First-principles data

1. InGaPAs [R3m]: PET-MAD-S 1.6 (machine-learned potential) lowest q = 0 optical phonon frequency ν_opt (minus sign if imaginary) 42.96 cm^-1
2. GaCu2Zr [P4/mmm]: DFT-PBEsol lowest q = 0 optical phonon frequency ν_opt (minus sign if imaginary) 82.85 cm^-1
3. Zn3Cd2SSe4 [R3m]: DFT-HSE06 lowest q = 0 optical phonon frequency ν_opt (minus sign if imaginary) 29.95 cm^-1
4. HgCdSeTe [I212121]: DFT-PBEsol lowest q = 0 optical phonon frequency ν_opt (minus sign if imaginary) 21.73 cm^-1, Tr(κL)/3 at 300 K 0.865 W/(m K), directionally averaged lattice thermal conductivity at 300 K without isotope scattering 0.867 W/(m K)
5. SnSi4O9 [C2]: DFT-PBEsol lowest q = 0 optical phonon frequency ν_opt (minus sign if imaginary) 72.56 cm^-1, direction-averaged optical dielectric constant 3.576, direction-averaged n(0) 1.891
6. NbSr2O4 [I4/mmm], external pressure of 20 GPa: DFT-PBEsol lowest q = 0 optical phonon frequency ν_opt (minus sign if imaginary) 126.9 cm^-1
7. CdZn3W4O16 [P2], +1% biaxial strain in the (100) plane: DFT-PBEsol lowest q = 0 optical phonon frequency ν_opt (minus sign if imaginary) 65.85 cm^-1, direction-averaged optical dielectric constant 5.289, direction-averaged n(0) 2.300
8. InZn2Pt [I-4m2]: SevenNet-0 (machine-learned potential) lowest q = 0 optical phonon frequency ν_opt (minus sign if imaginary) 56.90 cm^-1
9. zinc tin diarsenide [R3m]: DFT-PBEsol lowest q = 0 optical phonon frequency ν_opt (minus sign if imaginary) 44.51 cm^-1
10. Ge2BiSbS5 [Cm], with the lattice vectors of Ge2BiSbSe5: PET-MAD-S 1.6 (machine-learned potential) lowest q = 0 optical phonon frequency ν_opt (minus sign if imaginary) -136.8 cm^-1
11. RbBrF [I4/mmm], with the lattice vectors of RbIF: DFT-HSE06 lowest q = 0 optical phonon frequency ν_opt (minus sign if imaginary) -43.39 cm^-1
12. ordered GeS0.5Te0.5 [R3m], external pressure of 4 GPa: rVV10 lowest q = 0 optical phonon frequency ν_opt (minus sign if imaginary) 61.69 cm^-1
13. Al2InPAs2 [Immm]: PET-OMAD-S (machine-learned potential) lowest q = 0 optical phonon frequency ν_opt (minus sign if imaginary) 74.96 cm^-1
14. cubic perovskite strontium metasilicate: DFT-r2SCAN lowest q = 0 optical phonon frequency ν_opt (minus sign if imaginary) 254.6 cm^-1, direction-averaged optical dielectric constant 3.671, direction-averaged n(0) 1.916, double refraction (ne − no) 0.000; vs experiment: SrSiO3 (monoclinic): refractive index = 1.637 (at 589 nm, larger of two listed indices)
15. strontium orthoplumbate [Pbam]: DFT-r2SCAN lowest q = 0 optical phonon frequency ν_opt (minus sign if imaginary) 69.03 cm^-1, Tr(κL)/3 at 300 K 6.733 W/(m K), directionally averaged lattice thermal conductivity at 300 K without isotope scattering 6.747 W/(m K)
16. tetragonal molybdenum monoboride, (100) biaxial strain, ε∥ = +1.6%, ε⊥ = 0: DFT-r2SCAN lowest q = 0 optical phonon frequency ν_opt (minus sign if imaginary) 151.9 cm^-1
17. Ga3Al3Ni4Mo2 [I4/mmm]: MACE-MPA-0 (machine-learned potential) lowest q = 0 optical phonon frequency ν_opt (minus sign if imaginary) -91.59 cm^-1
18. magnesium carbodiimide [R-3m], biaxially strained by +2% in the (11-20) plane: DFT-PBEsol lowest q = 0 optical phonon frequency ν_opt (minus sign if imaginary) 234.4 cm^-1, phonon thermal conductivity perpendicular to the c-axis at 300 K 17.11 W/(m K)
19. Zr3CN2 [P-3m1]: PET-OMAD-S (machine-learned potential) lowest q = 0 optical phonon frequency ν_opt (minus sign if imaginary) 137.1 cm^-1
20. PtHf3S3Se5 [P3m1], (0001) biaxial strain, ε∥ = +2%, ε⊥ = 0: rVV10 lowest q = 0 optical phonon frequency ν_opt (minus sign if imaginary) 14.67 cm^-1
21. ScRhZn4 [F-43m], +2.4% uniaxial strain along [001]: DFT-r2SCAN lowest q = 0 optical phonon frequency ν_opt (minus sign if imaginary) 93.43 cm^-1
22. AuRbO2 [Cmcm]: DFT-PBEsol lowest q = 0 optical phonon frequency ν_opt (minus sign if imaginary) 61.51 cm^-1, Tr(κL)/3 at 300 K 3.954 W/(m K), directionally averaged lattice thermal conductivity at 300 K without isotope scattering 3.961 W/(m K)
23. Ca4PSbBr2 [P2/m]: DFT-r2SCAN lowest q = 0 optical phonon frequency ν_opt (minus sign if imaginary) 33.73 cm^-1
24. rocksalt strontium monoxide, uniaxially strained by +1.5% along [001]: DFT-r2SCAN lowest q = 0 optical phonon frequency ν_opt (minus sign if imaginary) 181.6 cm^-1
25. PbNiZr2 [P21/m], with the lattice vectors of Zr2NiGe: MACE-MPA-0 (machine-learned potential) lowest q = 0 optical phonon frequency ν_opt (minus sign if imaginary) 58.16 cm^-1
26. AlInPSb [Pmm2]: PET-MAD-S 1.6 (machine-learned potential) lowest q = 0 optical phonon frequency ν_opt (minus sign if imaginary) 36.35 cm^-1
27. GaInPSb [P21/m]: DFT-r2SCAN lowest q = 0 optical phonon frequency ν_opt (minus sign if imaginary) 27.54 cm^-1
28. VZnAgO4 [I-4], biaxially strained by -0.8% in the (100) plane: SevenNet-0 (machine-learned potential) lowest q = 0 optical phonon frequency ν_opt (minus sign if imaginary) 51.40 cm^-1
29. Zn3Cd2S3Se2 [R3m]: Hartree-Fock lowest q = 0 optical phonon frequency ν_opt (minus sign if imaginary) 33.76 cm^-1
30. Sn5GeSe6 [C2/m]: PET-MAD-S 1.6 (machine-learned potential) lowest q = 0 optical phonon frequency ν_opt (minus sign if imaginary) -79.33 cm^-1
31. Pt2ZrSSe5 [P3m1]: rVV10 lowest q = 0 optical phonon frequency ν_opt (minus sign if imaginary) 25.60 cm^-1
32. Al3Ga2P4As [Imm2]: DFT-PBEsol lowest q = 0 optical phonon frequency ν_opt (minus sign if imaginary) 74.45 cm^-1, direction-averaged optical dielectric constant 9.443, direction-averaged n(0) 3.073